DFT results

compound & case & functional & remark & result \\
\hline
amorphous HfO2 with 6.7 OH per nm² & reaction C4H11O3Si* + H* → Si(nBu)(OH)3 at a full inhibitor layer of butyltrihydroxysilane (bound by Si(nBu)(OH)3 + OH* → SiC4H11O3* + H2O; 4.2 per nm²), 1.19 nm² cell & transition-state theory on r²SCAN+rVV10 & this method missed its lab check on layers' densities and losses; one patch of a glass that a learned potential made; the loss may only thin the layer; the reference surface relaxed to a lower form & log10 of the net rate per site in s⁻¹, ignoring competing reactions (150 °C) -7.6; log10 of the net rate per site in s⁻¹, ignoring competing reactions (250 °C) -2.0; log10 of the net rate per site in s⁻¹, ignoring competing reactions (350 °C) 1.7; log10 of the net rate per site in s⁻¹, ignoring competing reactions (450 °C) 4.4 \\
bare Ru(0001) & reaction Ru(EtCp)2 → C14H17Ru* + H* (by C-H scission; Ru(EtCp)2 = bis(ethylcyclopentadienyl)ruthenium) at a full inhibitor layer of phenylphosphonic acid (bound by PhPO3H2 → PC6H6O3* + ½ H2; 1.9 per nm²), less one molecule per cell,, 1.57 nm² cell, gas at 10 Pa & transition-state theory on optB88-vdW//r²SCAN+rVV10 & not checked against measurements; with estimated vibrations & log10 of the net rate per site in s⁻¹, ignoring competing reactions (150 °C) 4.2; log10 of the net rate per site in s⁻¹, ignoring competing reactions (250 °C) 4.1; log10 of the net rate per site in s⁻¹, ignoring competing reactions (350 °C) 4.1 \\